Simulation summary

Compound & Symmetry & System & Theory & Result \\
\hline
MgHf2S4 & C2/m & (001) surface, 5.5 Å film & r²SCAN+rVV10 & density of states N(E) averaged over approximately EF ± 0.2 eV 0.643 states/eV per atom \\
PtTa & Cmcm & (110) surface, film thickness 5.4 Å & DFT (r2SCAN) & density of states N(E) averaged over approximately EF ± 0.2 eV 0.877 states/eV per atom \\
BeCs₂O₂ & C2/m & (010) surface, film thickness 8.8 Å & HSEsol & ionization potential (IP) 3.79 eV \\
VTeI & P2₁/m & freestanding sheet, 2 ML & HSEsol & ionization potential (IP) 5.63 eV \\